Computed values

transition-state theory on r2SCAN+rVV10 run on methylated a-SiO2 representing SiOCH, with surface densities of 2.8 nm⁻² for Si-CH3 and 1.4 nm⁻² for OH, reaction O-H* + HfI4 → O-HfI3* + HI, 1.45 nm² cell, gas at 10 Pa (remark: this method missed its lab check on sticking probabilities; one patch of a glass that a learned potential made; the slab may have a lower form) finished: log₁₀ of the net reaction rate per surface site (s⁻¹) at 150 °C, side reactions ignored = 3.6, log₁₀ of the net reaction rate per surface site (s⁻¹) at 250 °C, side reactions ignored = 2.7, log₁₀ of the net reaction rate per surface site (s⁻¹) at 350 °C, side reactions ignored = 2.0, log₁₀ of the net reaction rate per surface site (s⁻¹) at 450 °C, side reactions ignored = 1.6
r2SCAN-D4//ωB97X-D3(BJ) run on gas-phase ion-pair formation e⁻ + Zr(allyl)Cl3 → Zr(allyl)Cl2⁺ + Cl⁻ + e⁻ (remark: not checked against measurements) finished: thermodynamic threshold (T = 0 K) = 7.78 eV
PBE0-D3(BJ)//ωB97X-D3(BJ) run on electron-induced heterolytic dissociation SiCl(NH3) → SiCl⁻ + NH3⁺ in the gas phase (remark: not checked against measurements) finished: thermodynamic threshold (T = 0 K) = 9.67 eV
r2SCAN meta-GGA run on In-Ga-Zn oxide (amorphous, 1:3:2 metal atomic ratio), O atom (bonded to 3 Ga; 2.68 Å from the defect) at an O vacancy holding two H (charge 0; as two H on metals; the missing O was bonded to 1 In, 1 Ga and 2 Zn; nearest metals Zn at 1.7 Å, Ga at 1.9 Å, Zn at 2.3 Å, In at 2.4 Å and Zn at 3.5 Å) (remark: such values missed their lab check; a learned potential made the glass) finished: ¹⁷O QCC (C_Q) = 5.85 MHz, quadrupole asymmetry parameter η = 0.43
r2SCAN+rVV10 run on Mo on Se's site in free-standing monolayer MoSSe (Janus 2H) (remark: not checked against measurements) finished: formation energy when neutral (from bcc Mo and solid Se) = 4.87 eV
ωB97M-V//ωB97X-D3(BJ) run on the gas-phase dissociation PGMEA → CH3OCH2CH(O)CH3 + CH3CO, parent molecule: 1-methoxy-2-propyl acetate (remark: not checked against measurements) finished: bond dissociation energy D_0 = 4.23 eV
harmonic transition-state theory on rev-vdW-DF2 run on dissociation of adsorbed CH3NH into adsorbed CH3N and an adsorbed H atom on Ni-terminated δ-Ni2Si(100) (axes b < a < c) (remark: this method missed its lab check on barriers) finished: log10 kf(200 °C) in s⁻¹ = -0.6, log10 kf(300 °C) in s⁻¹ = 1.8, log10 kf(400 °C) in s⁻¹ = 3.5, log10(k_rev/s⁻¹) at 300 °C, per site at unit coverages = 4.7
ωB97M-V with measured sublimation enthalpies and rev-vdW-DF2's formation energy of the solid run on the reaction 3 Ir(CH2CHCH2)3(g) + 5 SiH4(g) → Ir3Si5(s) + 9 CH3CHCH2(g) + 11/2 H2(g) (remark: this method missed its lab check) finished: reaction enthalpy at 298 K = -11.82 eV
r2SCAN+rVV10//rev-vdW-DF2 run on dissociation of adsorbed SiO into adsorbed O and Si on Al/Rh-terminated RhAl(110) (remark: the same calculation in rev-vdW-DF2 missed its lab check) finished: activation energy from the adsorbed reactant = 0.75 eV, transition-state energy referenced to the vapor-phase reactant = -2.43 eV
harmonic transition-state theory on rev-vdW-DF2 run on the reaction CH3CH2CH2CH* → CH3CH2CH2C* + H* on Si-terminated CoSi2(111) (remark: this method missed its lab check on barriers) finished: log10 kf(200 °C) in s⁻¹ = -0.1, log10 kf(300 °C) in s⁻¹ = 2.3, log10 kf(400 °C) in s⁻¹ = 3.9, log10(k_rev/s⁻¹) at 300 °C, per site at unit coverages = 7.0
ωB97X-D3(BJ) run on the product complex of the gas-phase reaction Si(CH3)3(N(CH3)2) + Si(NH2)(OSiH3)3 → Si(CH3)3(NHSi(OSiH3)3) + HN(CH3)2, singlet; second reactant: a molecular model of an amino group on oxide; surface modeled: silicon oxynitride finished: S_rel (298 K, 1 bar, separated reactants as zero) = -192.9 J/(mol K), Hirshfeld partial charge summed over the first reactant's atoms = 0.14 e
scalar-relativistic ωB97M-V run on isolated neutral Ne–Sc atom pair, lowest electronic state found, relative to the separate atoms (remark: not checked against measurements) finished: interaction energy at a separation of 0.4 Å = 967.2 eV, interaction energy at a separation of 0.45 Å = 712.4 eV, interaction energy at a separation of 0.5 Å = 519.7 eV, interaction energy at a separation of 0.6 Å = 285.2 eV, interaction energy at a separation of 0.7 Å = 167.5 eV, interaction energy at a separation of 0.8 Å = 105.6 eV
transition-state theory on ωB97M-V//r2SCAN+rVV10 run on amorphous Si2N2O with 1.7 NH2, 3.4 OH and 3.4 NH per nm², reaction O-H* + SiMe3(NMe2) → O-SiMe3* + HNMe2 (SiMe3(NMe2) = (dimethylamino)trimethylsilane), 1.18 nm² cell, gas at 10 Pa (remark: r2SCAN+rVV10 missed its lab check on sticking probabilities; its edge-sharing tetrahedra may be unusually reactive; one patch of a glass that a learned potential made; the slab has a lower form) finished: log₁₀ of the net reaction rate per surface site (s⁻¹) at 150 °C, side reactions ignored = -0.5, log₁₀ of the net reaction rate per surface site (s⁻¹) at 250 °C, side reactions ignored = -0.9, log₁₀ of the net reaction rate per surface site (s⁻¹) at 350 °C, side reactions ignored = -1.2, log₁₀ of the net reaction rate per surface site (s⁻¹) at 450 °C, side reactions ignored = -1.4
ωB97M-V//ωB97X-D3(BJ) run on gas-phase dissociation ZnEt(OSiMe3) → Zn(OSiMe3) + C2H5 (remark: not checked against measurements) finished: bond dissociation energy D_0 = 3.02 eV
r2SCAN meta-GGA run on H at the Σ9 (221)[1-10] symmetric tilt grain boundary in fcc Rh, one solute atom per 0.87 nm² (remark: not checked against measurements; the host has moments that may be an artifact) finished: E(solute at its most stable site on either fracture surface) − E(solute on an interstitial site in bulk Rh) = -0.88 eV
LAK on r2SCAN geometries run on a-InZnO (In:Zn = 1:2), Zn atom (bonded to 4 O; to 5 O without the defect; 3.51 Å from the defect) at an O vacancy holding one H (charge +1; as H on metal; the missing O was bonded to 2 In and 2 Zn; nearest metals Zn at 1.9 Å, In at 2.1 Å, In at 2.3 Å, Zn at 2.9 Å and Zn at 3.5 Å) (remark: such values missed their lab check; a learned potential made the glass) finished: electric quadrupole interaction constant C_Q(⁶⁷Zn) = -18.0 MHz